Computed values

compound	system	functional	mean length of the stretching bonds [Å]
α-cristobalite SiO2(101) with a single-silanol density of 4.9 nm⁻²	band of the O-H stretch of OH bonded to Hf and Si (one mode per cell) at the reacting site before the step O-Hf(NEtMe)(OH)2* + H2O → O-Hf(OH)3* + HNEtMe (earlier: Hf(NEtMe)4 binds at O-H and loses NEtMe as HNEtMe, then H2O replaces the grafted group's NEtMe with OH, releasing HNEtMe (twice)), 1.6 nm² supercell	rev-vdW-DF2	0.978